First-principles data

According to r2SCAN+rVV10, the reaction Mo(CO)6 → Mo(CO)5* + CO on bare amorphous HfO2 surface (1.19 nm² periodic slab model) (remark: one patch of a glass that a learned potential made) has a Mo-O distance at the transition state (a bond that the reaction forms) of 2.70 Å, a Mo-C distance at the transition state (a bond that the reaction breaks) of 2.58 Å, a lower bound on the transition state's imaginary frequency of 157 cm-1 and a zero-point correction to the transition-state energy (relative to the separated reactants) of -0.02 eV.
At the r2SCAN+rVV10 level, the reaction MoO2Cl2 → MoOCl* + O* + Cl* (in which further bonds part too) on bare WC(0001), ending in W (0.88 nm² cell) (remark: a structure isn't fully relaxed; other bonds change too) shows a Mo-O distance at the transition state (a bond that the reaction breaks) of 2.92 Å and a lower bound on the transition state's imaginary frequency of 80 cm-1.
According to r2SCAN+rVV10, the reaction MoO2Cl2 → MoOCl2* + O* on Cu(100), with half a layer of Cl in fourfold hollows (c(2×2)) (1.01 nm² cell) has a Mo-O distance at the transition state (a bond that the reaction breaks) of 3.02 Å and a lower bound on the transition state's imaginary frequency of 44 cm-1.